DFT results

a-HfO2 (6.7 OH/nm²), surface Hf atom (bonded to 5 O, and to O and Cl of the adsorbate; 3.0 Å below the adsorbate-free surface's top heavy atom) beside reacted SOCl2 (split into ClO2S (with O from the slab, on Hf) and Cl (on Hf)), coverage 0.84 per nm² by r²SCAN ΔSCF on r²SCAN+rVV10 geometries (remark: its lab check passed, but had no case like this; one small patch, and a learned potential made the glass; other products may be lower; less sure for a transition metal in a compound) -> core-level Hf 4f7/2 binding-energy shift (relative to the substrate's own line) 0.57 eV, initial-state part of the Hf 4f7/2 shift (relative to the substrate's own line) 0.57 eV, final-state (screening) part of the Hf 4f7/2 shift (relative to the substrate's own line) 0.00 eV
α-cristobalite SiO2(101) with 4.9 Q³ silanols/nm², Hf atom (in C6H19AlHfN3O2; bonded to O and 3 N) of the adsorbed product of the step Al-O-H* + Hf(NMe2)4 → Al-O-Hf(NMe2)3* + HNMe2 (earlier: AlMe3 monomer binds at O-H and loses Me as CH4, then H2O replaces the grafted group's Me with OH, releasing CH4 (twice)), coverage 0.61 per nm² by r²SCAN ΔSCF on r²SCAN+rVV10 geometries (remark: not checked against measurements; the product may have lower forms; less sure for a transition metal in a compound) -> core-level Hf 4f7/2 binding-energy shift (relative to Hf bonded to 4 N in gaseous Hf(NMe2)4) 0.63 eV, initial-state part of the Hf 4f7/2 shift (relative to Hf bonded to 4 N in gaseous Hf(NMe2)4) 1.00 eV, final-state (screening) part of the Hf 4f7/2 shift (relative to Hf bonded to 4 N in gaseous Hf(NMe2)4) -0.37 eV